Calculated properties

According to PBEsol, KSrCO₃F [P-6m2] (+1.5% [0001] uniaxial strain) has a low-frequency dielectric constant of 11.8. Measurements on unstrained MnSi (P213) find a band gap of 0 eV (a metal, no gap). At the PBEsol level, MnSi [P213] (on the lattice of MnGe) shows a calculated bandgap energy of 0.00 eV.